Crystal, Space group, Method, Remark, Result
WC-type ZrS, -, WC, -, mean density of states in a window of roughly ±0.4 eV centred on EF 0.231 states/eV per atom
Mo2WNbSe8, Pmm2, LDA, -, mean density of states in a window of roughly ±0.4 eV centred on EF 0.343 states/eV per atom
VCo3Ga2, Cmmm, r²SCAN, -, mean density of states in a window of roughly ±0.4 eV centred on EF 0.512 states/eV per atom; degree of spin polarisation around EF 56.47 %; highest Gamma-point phonon wavenumber of the calculated cell 324.1 cm⁻¹; maximum spin magnetic moment on a single atom 1.008 μ_B
Pt10WMn, C2/m, r²SCAN, not the ground state; doubtful, mean density of states in a window of roughly ±0.4 eV centred on EF 0.844 states/eV per atom; energy relative to the composition-weighted average of WPt5 and MnPt5 in their Cmmm forms -14.81 meV atom⁻¹